monoclinic Y<sub>4</sub>Se<sub>3</sub>STe<sub>2</sub> in No. 5 by DFT (PBEsol) -> bulk modulus 43 GPa
monoclinic TiHf<sub>3</sub>S<sub>4</sub>Se<sub>4</sub> in No. 8, sheet, N = 2 layers by r2SCAN+rVV10 -> cleaving energy 0.34 J/m²
tetragonal HoPO<sub>4</sub> in No. 141 by DFT (r2SCAN) -> largest local spin magnetic moment μ<sub>spin</sub> 3.894 μ_B
cubic GaAuCa<sub>2</sub> in No. 225, Cd on the Ga site (CdGa), 1-in-8 replacement by PET-OMat-S (machine-learned potential) -> energy of substitution 0.03 eV
monoclinic Zn<sub>9</sub>CaSr<sub>2</sub> in No. 12 by r2SCAN+SOC -> density of electronic states g(E) within roughly 0.4 eV on either side of the Fermi level 0.437 states/eV per atom
orthorhombic Ag<sub>2</sub>SiSe<sub>3</sub> in No. 36, (1 0 0) surface, 18.0 Å slab by HISS -> ionization potential (IP) 6.26 eV
triclinic VBiZn<sub>2</sub>O<sub>6</sub> in No. 2, Ti on the Bi site (Ti<sub>Bi</sub>), 1-in-4 replacement by DFT (PBEsol) -> net spin magnetic moment per cell 1 μ_B, largest local spin magnetic moment μ<sub>spin</sub> 0.301 μ_B
Li3MgAl4 in P-4m2, Zn substituting for Li (14-fold site), 1 in 12 by DFT (PBEsol) -> length of lattice vector a 4.218 angstrom, cell length c 7.533 angstrom, relative change in volume per atom 0.463 %
Fe5Al4Si in P4/mmm, (110) surface, 4.0 Å film by PBEsol+SOC -> specific surface energy 2.17 J/m²
Nb4V2C3 in P31m, (10-10) surface, 13.7 Å film by DFT (r2SCAN) -> density of electronic states g(E) within roughly 0.2 eV on either side of the Fermi level 0.565 states/eV per atom
orthorhombic PbO in No. 19, (0 0 1) surface, 13.0 Å slab by HISS -> ionization potential (IP) 5.53 eV
tetragonal Ru<sub>4</sub>MnV<sub>5</sub> in No. 123 by SevenNet-0 (machine-learned potential) -> G<sub>H</sub> 53.93 GPa, Hill-averaged Young's modulus 150.1 GPa, elastic stiffness c11 290.7 GPa, elastic stiffness c12 203.8 GPa, elastic stiffness c13 203.5 GPa, elastic stiffness c33 272.7 GPa
monoclinic SnIrSe<sub>4</sub> in No. 12 by DFT (LDA) -> density of electronic states g(E) within roughly 0.2 eV on either side of the Fermi level 0.646 states/eV per atom
monoclinic Sc<sub>5</sub>GeS<sub>5</sub> in No. 12 by DFT (LDA) (remark: doubtful: it includes the strain energy of another functional's geometry) -> ΔE<sub>f</sub> -1.92 eV per atom
tetragonal Hg<sub>5</sub>Mn<sub>2</sub> in No. 127, (1 0 0) surface, 14.6 Å slab by PBEsol+DMFT -> largest long-lived d-shell local moment in the paramagnetic state 3.758 μ_B, highest instantaneous on-site magnetic moment of the d electrons 3.832 μ_B
cubic Ni<sub>2</sub>W<sub>3</sub>N in No. 213 by DFT (PBEsol) -> ΔE<sub>f</sub> -0.28 eV per atom